Crystal; Case; Functional; Remark; Result
methylated a-SiO2 slab modeling SiOCH, bearing 2.8 Si-CH3 groups and 1.4 OH groups per nm²; "reaction O-H* + Ru(tmm)(CO)3 → O-Ru(CO)3(tmm·H)* (Ru(tmm)(CO)3 = tricarbonyl(trimethylenemethane)ruthenium) at a full inhibitor layer of butanoic acid (bound by nPrCOOH + OH* → C4H7O2* + H2O; 0.7 per nm²), A = 1.45 nm² per cell"; r²SCAN+rVV10; "one patch of a glass that a learned potential made; the slab may have a lower form"; "partial charge of the reacting O atom at the transition state from Bader analysis -1.44 e; partial charge of the reacting H atom at the transition state from Bader analysis 0.51 e; partial charge of the reacting Ru atom at the transition state from Bader analysis 0.99 e; partial charge of the reacting C atom at the transition state from Bader analysis -0.18 e"
amorphous Al2O3 with 7.2×10¹⁴ OH/cm²; reaction O-H* + HfCpCl3 → O-Hf(C5H5)Cl2* + HCl (HfCpCl3 = trichloro(cyclopentadienyl)hafnium), A = 1.11 nm² per cell; r²SCAN+rVV10; "one patch of a glass that a learned potential made; other bonds change too; the slab has a lower form"; "partial charge of the reacting O atom at the transition state from Bader analysis -1.40 e; partial charge of the reacting H atom at the transition state from Bader analysis 0.50 e; partial charge of the reacting Hf atom at the transition state from Bader analysis 2.42 e; partial charge of the reacting Cl atom at the transition state from Bader analysis -0.62 e"
(0001) surface of ruthenium carrying 4.0 O per nm² on the terrace; etch step *RuO2 + *O → RuO3(g) (the Ru is an adatom, and takes O from the terrace), surface area of 1.01 nm² per cell; r²SCAN+rVV10; -; TS Bader partial charge on the reacting O atom -0.90 e
amorphous HfO2 with 6.7 OH per nm²; reaction O-H* + HfCp(OMe)3 → O-Hf(OMe)3* + CpH (HfCp(OMe)3 = (cyclopentadienyl)trimethoxohafnium), 1.19 nm² cell; r²SCAN+rVV10; one patch of a glass that a learned potential made; "partial charge of the reacting O atom at the transition state from Bader analysis -1.29 e; partial charge of the reacting H atom at the transition state from Bader analysis 0.41 e; partial charge of the reacting Hf atom at the transition state from Bader analysis 2.68 e"